We ran RPBE on O at the Σ5 (001) twist boundary in face-centred cubic Ir (Γ = 1/0.74 atoms/nm²) (remark: the same calculation in r2SCAN missed its lab check) and found that its segregation energy from a substitutional site in bulk Ir (negative if bound) (most stable site) is -1.33 eV.

When the cleavage of the Si–C bond in Si(OH)2F-CH2SiH3 (model cluster for SiC or SiCO) by aqueous F⁻ (associative pathway, 3 additional explicit waters, etchant concentration 1 mol/L) is calculated with PBE0-D3(BJ)/SMD//B3LYP-D4 (remark: this method missed its lab check; the change with temperature is unreliable), the log10 of the Eyring rate per bond in s⁻¹ (80 °C, 1 mol/L of etchant) is -9.8.

We ran r²SCAN+rVV10 on the etch step (*N)2(*NH)SiF + HCl(g) → (*N)2SiClF···*NH2 (HCl adding across the Si-N back bond (to *NH)) on β-Si3N4(0001) with 6.0 × 10¹⁴ F/cm² and 6.0 × 10¹⁴ NH/cm² (in-plane cell area of 1.50 nm²) and found that its change in the cell's outward dipole (at the transition state, from the surface before the step) is -0.80 e Å and its change in the cell's outward dipole (with the products adsorbed, from the surface before the step) is -0.33 e Å.

We ran r²SCAN+rVV10 on a gain peak (mostly the Si-H stretch of SiH bonded to four Si) in the infrared difference spectrum (after less before, reacting groups only, field normal to the surface, 20 cm-1 line width) of the step BH3(g) → BH2* + H* (at an adatom and the nearest rest atom (bare Si and bare Si)) on clean Si(111)-2×2 with adatoms (simulation cell of 1.5 nm²) (remark: the product may have lower forms) and found that its harmonic wavenumber is 2120 cm-1.

When acetic acid adsorbed on bare β-Ga2O3(010) (coverage 0.73 per nm², reacted: split into C2H3O2 (on Ga) and H (on O), 1 O-H bond opened) is calculated with rev-vdW-DF2//r²SCAN+rVV10 (remark: the surface is metastable, as it has a lower form; other products may be lower), the reactive adsorption energy from the gas (negative if exothermic) is -2.94 eV.

We ran scalar-relativistic r²SCAN on an isolated pair of neutral Nb and Ba atoms (lowest electronic state found, head-on collision, by centre-of-mass energy) (remark: not checked against measurements) and found that its distance of closest approach (at 1000 eV) is 0.711 Å and its distance of closest approach (at 3000 eV) is 0.510 Å.

We ran r²SCAN+rVV10 on N2 adsorbed on bare monoclinic HfO2(-111) (coverage 0.76 per nm², intact) and found that its shortest bond from adsorbate N to surface Hf is 2.53 Å and its largest change in N-N bond length on adsorption is -0.001 Å.

We ran r²SCAN on an O atom (bonded to 2 In, 1 Ga and 1 Zn; 2.70 Å from the defect) at interstitial H (charge -1; as H on metal; nearest metals Zn at 1.7 Å, In at 2.0 Å, Ga at 2.5 Å, Zn at 3.0 Å and In at 3.1 Å) in amorphous indium gallium zinc oxide with an atomic ratio of In:Ga:Zn = 4:2:3 (remark: not checked against measurements; a learned potential made the glass; usually not the lowest form at this charge; includes a lasting rearrangement of the glass; without the cell's charged background, about 0.2 eV higher per unit of positive charge; with the core hole its sign may differ) and found that its initial-state O 1s binding-energy shift (relative to its element's mean in the defect-free film) is 0.30 eV and its initial-state O 1s binding-energy shift (relative to the same atom without the defect) is -0.35 eV.